An interstitial Fe atom (Feᵢ) in ferroelectric TaLiO₃ (with the pure elements as reservoirs) was studied in HSE06 (remark: a lower state may be missing; the guest may have taken a host atom's site; a hybrid suits this metal reservoir poorly; not checked against measurements), where its formation energy with Fermi level in mid gap equals -1.51 eV, its most stable charge with Fermi level in mid gap equals 3 e, its formation energy with Fermi level at valence band top (charge +5) equals -11.25 eV, its formation energy with Fermi level at valence band top (charge +3) equals -9.65 eV, its formation energy with Fermi level at valence band top (charge +2) equals -6.58 eV and its formation energy with Fermi level at valence band top (charge +1) equals -1.61 eV.
Within HSE06, an interstitial Mo atom (Moᵢ) in tetragonal TiPbO₃ (with the pure elements as reservoirs) (remark: a lower state may be missing; a hybrid suits this metal reservoir poorly; not checked against measurements) is found to have a formation energy with Fermi level in mid gap of 2.17 eV, a most stable charge with Fermi level in mid gap of 4 e, a formation energy with Fermi level at valence band top (charge +5) of -5.04 eV, a formation energy with Fermi level at valence band top (charge +4) of -4.07 eV, a formation energy with Fermi level at valence band top (charge +2) of -0.60 eV and a formation energy with Fermi level at valence band top (charge +1) of 1.58 eV.
Within HSE06, Al on Bi's site in rhombohedral Bi2Se3 (space group R-3m) (with the pure elements as reservoirs) (remark: not checked against measurements) is found to have a formation energy with Fermi level in mid gap of -1.06 eV, a most stable charge with Fermi level in mid gap of 0.00 e and a formation energy with Fermi level at valence band top (charge 0) of -1.06 eV.
C replacing Al (CAl) in cubic AlGa₇As₈ (space group F-43m, cubic) (an ordered alloy, with the pure elements as reservoirs) was studied in HSE06 (remark: not checked against measurements), where its formation energy with Fermi level in mid gap equals 5.23 eV, its most stable charge with Fermi level in mid gap equals 1 e, its formation energy with Fermi level at valence band top (charge +1) equals 4.49 eV, its formation energy with Fermi level at valence band top (charge 0) equals 5.67 eV and its formation energy with Fermi level at valence band top (charge -1) equals 6.96 eV.
Within HSE06, Li replacing Cd (LiCd) in CdTe (with the pure elements as reservoirs) (remark: not checked against measurements) is found to have a formation energy with Fermi level in mid gap of -0.39 eV, a most stable charge with Fermi level in mid gap of -1 e and a formation energy with Fermi level at valence band top (charge -1) of 0.39 eV.
Within r2SCAN with HSE06 band edges, vanadium replacing Ge in hexagonal GeO₂ (with the pure elements as reservoirs) (remark: not checked against measurements) is found to have a formation energy with Fermi level in mid gap of -2.90 eV and a most stable charge with Fermi level in mid gap of 1 e.
Within rev-vdW-DF2 with HSE06 band edges, an interstitial Pd atom (Pdᵢ) in ZrHfO₄ (space group Cmmm, orthorhombic) (with the pure elements as reservoirs) (remark: a lower state may be missing; not checked against measurements) is found to have a formation energy with Fermi level in mid gap of 3.59 eV and a most stable charge with Fermi level in mid gap of 0.00 e.
Within r2SCAN+rVV10 with HSE06 band edges, Ba replacing Sb (BaSb) in rhombohedral Sb₂Te₃ (with the pure elements as reservoirs) (remark: an unsure finite-size correction; not checked against measurements) is found to have a formation energy with Fermi level in mid gap of -3.12 eV and a most stable charge with Fermi level in mid gap of -1 e.
Within r2SCAN with HSE06 band edges, N replacing O (NO) in zircon-type ZrSiO₄ (with the pure elements as reservoirs) (remark: not checked against measurements) is found to have a formation energy with Fermi level in mid gap of 4.61 eV and a most stable charge with Fermi level in mid gap of -1 e.
Within rev-vdW-DF2 with HSE06 band edges, Sb replacing Ga (SbGa) in cubic Al₃GaP₄ (space group P-43m, cubic) (an ordered alloy, with the pure elements as reservoirs) (remark: not checked against measurements) is found to have a formation energy with Fermi level in mid gap of 2.49 eV and a most stable charge with Fermi level in mid gap of 1 e.
Within HSE06, interstitial B in ceria (CeO2) (space group Fm-3m) (with the pure elements as reservoirs) (remark: a lower state may be missing; not checked against measurements) is found to have a formation energy with Fermi level in mid gap of -3.02 eV, a most stable charge with Fermi level in mid gap of 3 e, a formation energy with Fermi level at valence band top (charge +3) of -8.46 eV, a formation energy with Fermi level at valence band top (charge +2) of -5.81 eV and a formation energy with Fermi level at valence band top (charge +1) of -2.83 eV.
An interstitial Pt atom (Ptᵢ) in hexagonal La₂O₃ (with the pure elements as reservoirs) was studied in rev-vdW-DF2 with HSE06 band edges (remark: a lower state may be missing; not checked against measurements), where its formation energy with Fermi level in mid gap equals 3.88 eV and its most stable charge with Fermi level in mid gap equals 0.00 e.
Within r2SCAN+rVV10 with HSE06 band edges, an interstitial K atom (Kᵢ) in cubic AlIn₃As₄ (space group P-43m, cubic) (an ordered alloy, with the pure elements as reservoirs) (remark: a lower state may be missing; not checked against measurements) is found to have a formation energy with Fermi level in mid gap of 0.91 eV and a most stable charge with Fermi level in mid gap of 1 e.
Within HSE06, In replacing Mg (InMg) in cubic CdMg₃Te₄ (space group P-43m, cubic) (an ordered alloy, with the pure elements as reservoirs) (remark: not checked against measurements) is found to have a formation energy with Fermi level in mid gap of 1.29 eV, a most stable charge with Fermi level in mid gap of 1 e, a formation energy with Fermi level at valence band top (charge +1) of -0.08 eV, a formation energy with Fermi level at valence band top (charge 0) of 2.17 eV and a formation energy with Fermi level at valence band top (charge -1) of 4.45 eV.
Within HSE06, an interstitial W atom (Wᵢ) in tetragonal ZnMgSe₂ (space group P-4m2, tetragonal) (an ordered alloy, with the pure elements as reservoirs) (remark: a lower state may be missing; a hybrid suits this metal reservoir poorly; not checked against measurements) is found to have a formation energy with Fermi level in mid gap of 4.95 eV, a most stable charge with Fermi level in mid gap of 2 e, a formation energy with Fermi level at valence band top (charge +3) of 0.99 eV, a formation energy with Fermi level at valence band top (charge +2) of 2.01 eV, a formation energy with Fermi level at valence band top (charge +1) of 3.85 eV and a formation energy with Fermi level at valence band top (charge 0) of 6.52 eV.
Within r2SCAN with HSE06 band edges, Ba replacing Al (BaAl) in tetragonal AlInP₂ (space group P-4m2, tetragonal) (with the pure elements as reservoirs) (remark: not converged with the cell's size; not checked against measurements) is found to have a formation energy with Fermi level in mid gap of 1.54 eV and a most stable charge with Fermi level in mid gap of -1 e.